r2SCAN on HSE06 geometries gives the Si self-interstitial next to a substitutional B atom (Si_i–B_Si) in diamond cubic Si (space group Fd-3m) (charge 0, spin 1/2, about Cs symmetry, nucleus: Si with 4 Si at 2.33 to 2.36 Å, 3.25 Å from the atom with the most spin) (remark: this charge is never the stable one) a net unpaired spin inside the atomic Voronoi polyhedron of 0.138 electrons.